{"compound": "CaScPt₂Al", "space_group": "I4̄m2, no. 119", "system": "(100) facet, d_slab = 12.5 Å", "method": "rev-vdW-DF2", "mean density of states in a window of roughly ±0.2 eV centred on E_F [states/eV per atom]": 0.558}
{"compound": "TiNbV", "space_group": "P4/nmm, no. 129", "method": "r2SCAN+rVV10", "mean density of states in a window of roughly ±0.2 eV centred on E_F [states/eV per atom]": 1.433}
{"compound": "AuCu₂", "space_group": "I4₁/amd, no. 141", "system": "(001) facet, d_slab = 23.0 Å", "method": "PBEsol", "mean density of states in a window of roughly ±0.2 eV centred on E_F [states/eV per atom]": 0.308}
{"compound": "Ta₃WMn₂", "system": "film, in (101) orientation,, around 12 Å thick, {310} surface in the parent cubic setting", "method": "PBEsol", "mean density of states in a window of roughly ±0.2 eV centred on E_F [states/eV per atom]": 0.807, "spin polarization around the Fermi energy [%]": -0.93, "largest atomic spin magnetic moment [μB]": 3.139}